First-principles data

According to PBE, Cu2InAlS4 (space group P-3m1) has a calculated energy band gap of 1.19 eV. According to PBEsol, a freestanding sheet of zirconium disulfide (lattice parameters set to ZrSe2 values) has a calculated energy band gap of 0.84 eV. At the r2SCAN level, ScRe5Sn2C2 (space group I4/mmm) shows a calculated energy band gap of 0.00 eV. According to r2SCAN, vacancy-ordered double perovskite cesium hafnium iodide ((110) biaxial strain, ε∥ = +3%, ε⊥ = 0) has a calculated energy band gap of 2.54 eV. At the TPSS level, Cs2PdAuF6 (space group Fm-3m) shows a calculated energy band gap of 0.00 eV. According to optB88-vdW, Ge2BiSbTe5 (space group R3m) has a calculated energy band gap of 0.21 eV. According to PBEsol, K3Re2OBr10 (space group I4/mmm) (uniaxial ε_[001] = -3%, ε⊥ = 0) has a calculated energy band gap of 0.00 eV. At the HSE06@PBE level, MgCd4O5 (space group Cm) (at p = 10 GPa) shows a calculated energy band gap of 1.46 eV. At the PBE level, Zr2SeTe3 (space group P3m1) (+3% shear strain between [11-20] and [0001]) shows a calculated energy band gap of 0.00 eV. According to GW (G0W0 from PBE), ScInN2 (space group R-3m) (under biaxial strain of -3.6% in the (0001) plane) has a calculated energy band gap of 2.68 eV. At the GW (G0W0 from PBE) level, GaAl2As3 (space group P3m1) ([1-100] axis strained uniaxially by +0.8%) shows a calculated energy band gap of 1.82 eV. According to HSE06, SrMnF4 (space group I4/mcm) has a calculated energy band gap of 4.80 eV. According to r2SCAN, Sn6SSe3Te2 (space group C2/m) (-1.2% biaxial strain in the (001) plane) has a calculated energy band gap of 0.00 eV. At the PBE0@PBE level, magnesium oxide (space group P42/mnm) ([001] axis strained uniaxially by -2%) shows a calculated energy band gap of 5.86 eV. As measured, unstrained MgO (rock-salt, Fm-3m) has a band gap of 8.0 eV (approximate value). According to HSE06@PBE, zirconium molybdate (space group P-3m1) (under biaxial strain of -0.75% in the (0001) plane) has a calculated energy band gap of 4.91 eV. At the HSE06@PBE level, cubic lanthanum aluminate (space group Pm-3m) ([111] axis strained uniaxially by -3%) shows a calculated energy band gap of 5.12 eV. Experimentally, unstrained LaAlO3 (perovskite, R-3c) has a band gap of 5.6 eV. According to GW (G0W0 from PBE), BaSe (space group Fm-3m) (on the lattice of BaS) has a calculated energy band gap of 2.92 eV. Measurements on unstrained BaSe (NaCl type, Fm-3m) find a band gap of 3.42 eV (single crystal, 2 K, indirect, X conduction band to Gamma valence band). According to mBJ, LiBiO3 (space group R-3c) has a calculated energy band gap of 1.12 eV. In the lab, LiBiO3 (Pccn) shows an optical gap of 1.63 eV (diffuse reflectance). At the GW (G0W0 from PBE) level, wurtzite aluminum nitride shows a calculated energy band gap of 5.50 eV. As measured, it has a band gap of 6.0 eV (wurtzite, 300 K). According to RPBE, w-boron nitride has a calculated energy band gap of 5.45 eV. Measurements on BN (hexagonal, P63/mmc) find a band gap of 6.4 eV (approximate). At the SCAN level, a freestanding sheet of Hf2SnS3Se3 shows a calculated energy band gap of 0.90 eV. According to r2SCAN, Mn2NiCuSb2 (space group R3m) ([0001] axis strained uniaxially by +1.6%) has a calculated energy band gap of 0.00 eV. According to r2SCAN, TaCo4Ni3Si4 (space group Pm) has a calculated energy band gap of 0.00 eV. According to HSE06@PBE, GaTaAs2Cl2 (space group Pm) (at p = 1 GPa) has a calculated energy band gap of 0.56 eV.